Computed values

| compound | space group | system | theory | result |
|---|---|---|---|---|
| Sr₂Fe₂(PO₄)₃F₂ | P-1, #2 | - | r²SCAN+U | bulk modulus 70 GPa |
| NaGeTeO5 | C2/c | - | DFT (r2SCAN) | wavelength of the dip in R(λ) 630 nm; reflectance R(λ_dip) 7 % |
| Co₅Rh | Cmmm, #65 | - | DFT (r2SCAN) | ρλ along the worst axis 7.05 ×10⁻¹⁶ Ω m²; transport spin polarisation 29 % |
| La₂BiRhO₆ | P2₁/c, #14 | - | DFT (r2SCAN) | energy above the convex hull 105 meV per atom; E_coh 5.62 eV/atom; ρ_calc 7.93 g/cm^3; formation energy with SOC -2.314 eV/atom |
| Sr₂NiHfS₅ | Cmc2₁, #36 | - | DFT (r2SCAN) | absolute local spin moment on Ni including SOC 1.28 μB |
| Mg2FeSbO6 | P21/m | 121Sb Mössbauer spectrum | DFT (r2SCAN) | chemical isomer shift of antimony with respect to InSb 7.93 mm/s; quadrupole coupling eQV_zz at the Sb site -7.23 mm/s; electric field gradient V_zz at Sb 16.5 ×10²¹ V/m²; EFG asymmetry (Sb) 0.25 |
| LaPd₆Sb₃ | P1, #1 | - | DFT (r2SCAN) | cell volume per atom 19.8 A^3/atom |
| Rb2Sr2NpS6 | C2/m | - | r²SCAN+rVV10 | energy above the convex hull 99 meV per atom; E_coh 4.39 eV/atom; ρ_calc 3.74 g/cm^3; formation energy with SOC -1.779 eV/atom |
| Ca₄AlN | Cmcm, #63 | - | r²SCAN+rVV10 | N quadrupolar coupling constant C_Q (absolute value) 0.735 MHz; highest N NQR frequency 0.654 MHz |
| TiCrGe | P-62m, #189 | - | DFT (r2SCAN) | mean net atomic charge of Ti from Bader analysis 1.26 e; mean net atomic charge of Cr from Bader analysis 0.29 e; mean net atomic charge of Ge from Bader analysis -1.55 e |
| Nb₆CrRu | I4/mmm, #139 | - | DFT (r2SCAN) | elastic modulus c11 296 GPa; elastic modulus c12 187 GPa; elastic modulus c13 138 GPa; elastic modulus c33 311 GPa; elastic modulus c44 63.0 GPa; elastic modulus c66 93.4 GPa |
| SrZrV₂O₈ | P-3m1, #164 | - | r²SCAN shifted to the HSE06 gap | refractive index extrapolated to infinite wavelength 1.95; high-frequency relative permittivity 3.79; optical constant n at 589 nm 2.00; Δn(λ → ∞) 0.079; Δn at 589 nm 0.078; Abbe value 25 |